Calculated properties

Formula & Symmetry & System & Theory & Remark & Result \\
\hline
CsCl-type PdMg & - & - & DFT (PBEsol) & - & density of states within about 0.2 eV of the Fermi level 0.430 states/eV per atom \\
ordered In$_{0.5}$Ga$_{0.5}$As$_{0.5}$Sb$_{0.5}$ & Pmm2 & - & MACE-MPA-0 (machine-learned potential) & - & lowest optical phonon at the zone centre (negative if imaginary) 54.95 cm⁻¹ \\
HfVN$_2$ & P4/mmm & opposite spins on successive (001) layers & DFT (PBEsol) & - & volume 10.2 Å³ per atom \\
As$_2$STe$_2$ & R3m & in the Sb$_2$STe$_2$ lattice & PBEsol+D3(BJ) & - & hole mass (harmonic mean over directions) 0.375 m_e \\
SnGeSi2O8 & Imm2 & -1% biaxial strain in the (010) plane & rigid-ion Morse (force field) & - & volume 9.4 Å³ per atom \\
Ru$_2$FeV & Fm-3m & - & PET-OMat-S (machine-learned potential) & - & volume 13.4 Å³ per atom \\
MgF$_2$ (magnesium fluoride) & P6$_3$/mmc & - & DFT (PBEsol) & - & elastic constant C33 327.3 GPa; elastic constant C44 21.52 GPa \\
InScO$_3$ & R32 & - & DFT (PBEsol) & - & elastic constant C33 223.4 GPa; elastic constant C44 67.20 GPa; Poisson's ratio (Hill average) 0.326; longitudinal speed of sound in a polycrystal 6.819 km/s; transverse speed of sound in a polycrystal 3.468 km/s; elastic Debye temperature 501.2 K \\
Cu$_2$FeSnS$_4$ (CFTS) & Fmm2 & - & HSE03 & - & largest spin moment on one atom 3.403 μB \\
monoclinic Pt$_4$RuMoSi$_6$ & Pm, No. 6 & +3.38% shear strain between [010] and [001] & DFT (PBEsol) & - & mean distance to the nearest neighbour 2.414 Å; shortest distance from Pt to its first shell of neighbours 2.361 Å; longest distance from Pt to its first shell of neighbours 2.969 Å \\
ZrAgTeSe & R3m & at 8 GPa & DFT (PBE) & - & density of states within about 0.2 eV of the Fermi level 0.568 states/eV per atom; mean Fermi velocity 4.445 10⁵ m/s \\
W2SSe3 & P3m1 & -1.2% biaxial strain in the (0001) plane & rev-vdW-DF2 & - & strain normal to the (0001) plane 0.539 % \\
MoSiC$_2$ & P-4m2 & - & DFT (PBE) & - & lattice constant a 3.146 Å; lattice constant c 4.806 Å; density 5.170 g/cm³; mean distance to the nearest neighbour 1.950 Å \\
RbSn2As3O12 & R-3 & - & DFT (r2SCAN) & - & calculated band gap 3.37 eV \\
Zr$_4$Al$_3$C$_6$ & P6$_3$/mmc & -1.5% uniaxial strain parallel to [0001] & AM05 & - & density of states within about 0.4 eV of the Fermi level 0.095 states/eV per atom \\
ordered Ge$_{0.5}$Si$_{0.5}$O$_2$ & C222$_1$ & +2% strain along [001], no Poisson relaxation & DFT (PBEsol) & - & mean distance to the nearest neighbour 1.661 Å; shortest distance from Ge to its first shell of neighbours 1.759 Å; longest distance from Ge to its first shell of neighbours 1.761 Å \\
Na2TaNbO6 & P4/mmm & -3% biaxial strain in the (001) plane & DFT (PBE) & - & strain normal to the (001) plane 1.090 % \\
WNbCuAl$_5$ & P4/mmm & - & DFT (PBE) & - & formation energy -0.19 eV per atom \\
ordered Sn$_{0.125}$Ge$_{0.625}$Si$_{0.25}$ & P3m1 & -1% uniaxial strain parallel to [0001] & DFT (r2SCAN) & - & mean transverse strain 0.152 % \\
Rb2GeF6 & P-3m1 & - & SCAN & - & calculated smallest direct gap 6.514 eV \\
AgNiCu2 & R-3m & - & DFT (PBE) & doubtful: it includes the strain energy of another functional's geometry & formation energy 0.15 eV per atom \\
K$_2$SnF$_6$ (potassium hexafluorostannate) & P-3 & - & DFT (PBEsol) & - & density 3.679 g/cm³; mean distance to the nearest neighbour 2.159 Å; lattice constant a 5.918 Å; lattice constant c 4.627 Å; mean distance from the Sn site to its 6 nearest neighbours 1.990 Å \\
BaSrTiRuO6 & P4mm & -2.25% biaxial strain in the (110) plane, other dimensions held & DFT (PBE) & doubtful & magnetic moment 0.03 μB per atom \\
epsilon-indium monoselenide & - & - & DFT (LDA) & - & volume 28.2 Å³ per atom \\